| Compound | Symmetry | System | Method | Remark | Result | expt. |
|---|---|---|---|---|---|---|
| SrPbRhO4 | I4mm | - | MACE-MPA-0 (machine-learned potential) | - | wavenumber of the lowest-lying optical phonon at the Brillouin zone centre (negative if imaginary) -58.07 cm-1 | - |
| Nb1 O8 Ti2 W1 | Pm, No. 6 | biaxially strained by -1.5% in the (001) plane, cell otherwise fixed | DFT (r2SCAN) | - | N(E) within ~0.4 eV of E$_F$ 0.389 states/eV per atom; average of the two in-plane principal stresses (tension taken as positive) -8.434 GPa | - |
| lanthanum lutetium oxide (LaLuO$_3$) | P3m1, No. 156 | shear strain of +4.5% between the [0001] and [1-100] directions | DFT (PBE) | - | wavenumber of the lowest-lying optical phonon at the Brillouin zone centre (negative if imaginary) 91.00 cm-1; relative permittivity ε$_r$ (electronic contribution, averaged over directions) 4.497 | - |
| Ag2 Au1 In1 Pd1 | R3m, No. 160 | - | DFT (PBEsol) | - | average volume per atom 17 Å³ per atom | - |
| H2CdGeO4 | Pm | -2% biaxial strain in the (001) plane | DFT (PBEsol) | - | orientationally averaged effective hole mass (harmonic average) 1.512 mₑ; strain-induced change in total energy 5.745 meV/atom; average of the two in-plane principal stresses (tension taken as positive) -4.881 GPa | - |
| MnCoIn2 | Fm-3m | at 3 GPa | DFT (PBE) | - | magnetic moment per atom 1.1 μB/atom | - |
| L10 NiFe | - | - | LDA (VWN) | - | magnetic moment per atom 1.5 μB/atom | Fe0.5Ni0.5 (alloy, Fm-3m): saturation moment per atom 1.56 μB (single crystal, 300 K, disordered, volume magnetization) |
| Ge1 Si1 | Ama2, No. 40 | under uniaxial strain of -1.6% in the [100] direction | DFT (r2SCAN) | - | a 3.862 angstrom; lattice parameter b 11.15 angstrom; c 7.850 angstrom; density 3.959 g/cm³; mean NN distance 2.374 angstrom; minimum first-shell coordination distance d$_{min}$ of Si 2.364 angstrom | - |
| LiBi | P4/mmm | +1.6% uniaxial strain along [100] | DFT (PBEsol) | doubtful: the k-mesh, or the interpolation on it, may be too coarse | average volume per atom 23 Å³ per atom | - |
| Ta2CSi | R-3m | - | DFT (PBE) | doubtful: it includes the strain energy of another functional's geometry | ΔH$_f$ -0.4 eV atom⁻¹ | - |
| Pb2TiRuO6 | P4/mmm | - | DFT (PBE) | - | N(E) within ~0.2 eV of E$_F$ 0.365 states/eV per atom; degree of spin polarisation around E$_F$ 20.80 % | - |
| Hf1 S4 V1 | C2/m, No. 12 | AFM stacking of FM (110) layers | PBE+D3(BJ) | doubtful | N(E) within ~0.4 eV of E$_F$ 0.563 states/eV per atom | - |
| Mg1 O4 Zn3 | P3m1, No. 156 | (0001) plane strained biaxially by -0.8% | WC | - | conduction-band effective mass 0.20 mₑ | - |
| ScFeCl6 | - | sheet, +1% biaxial strain in its plane | hybrid DFT (HSE06) | - | magnetic moment per atom 0.6 μB/atom | - |
| MnFe2Co | Cmmm | +3% biaxial strain in the (100) plane | SCAN | - | N(E) within ~0.2 eV of E$_F$ 0.744 states/eV per atom; Fermi velocity averaged over the Fermi surface 3.485 10⁵ m/s; degree of spin polarisation around E$_F$ 14.64 %; largest atomic spin magnetic moment 2.583 μ_B | - |
| Ga8 S3 Se5 | P3m1, No. 156 | biaxially strained by -4.5% in the (0001) plane, cell otherwise fixed | MACE-MPA-0+D3(BJ) (machine-learned potential) | - | strain-induced change in total energy 47.10 meV/atom; average of the two in-plane principal stresses (tension taken as positive) -7.792 GPa | - |
| Hf1 O8 Ti1 Zr2 | Pmm2, No. 25 | - | SevenNet-l3i5+D3(BJ) (machine-learned potential) | - | average volume per atom 11 Å³ per atom | - |
| Al1 Ga2 In3 S3 Se3 | Cm, No. 8 | - | rVV10 | - | orientationally averaged effective hole mass (harmonic average) 0.252 mₑ | - |
| C1 Hf4 N7 Ti4 | Amm2, No. 38 | under 5 GPa | PET-MAD-S 1.6 (machine-learned potential) | - | average volume per atom 11 Å³ per atom | - |
| Bi2 Ge2 Te5 | R3m, No. 160 | (0001) plane strained biaxially by +1.5% | rev-vdW-DF2 | doubtful: the gap is so narrow that the bands may be inverted | orientationally averaged effective hole mass (harmonic average) 0.223 mₑ | - |
| carbon (C) | - | 2D sheet, biaxially strained in plane by -1.6% | AM05 | without LO-TO splitting | highest-frequency Γ mode without LO–TO splitting 1715 cm-1 | - |
| Hf2CS MAX phase | P63/mmc | - | DFT (r2SCAN) | doubtful | N(E) within ~0.2 eV of E$_F$ 0.178 states/eV per atom | - |
| As2 Li5 N1 Zr1 | P4/mmm, No. 123 | - | DFT (r2SCAN) | - | N(E) within ~0.2 eV of E$_F$ 0.073 states/eV per atom; Voigt–Reuss–Hill shear modulus 47.34 GPa; Hill Young's modulus E$_H$ 114.5 GPa; elastic modulus C$_{11}$ 128.3 GPa; elastic modulus C$_{12}$ 30.91 GPa; elastic modulus C$_{13}$ 17.17 GPa | - |
| Al2 As3 In1 | P3m1, No. 156 | (0001) plane strained biaxially by -1% | DFT (r2SCAN) | - | strain perpendicular to the (0001) plane 0.521 % | - |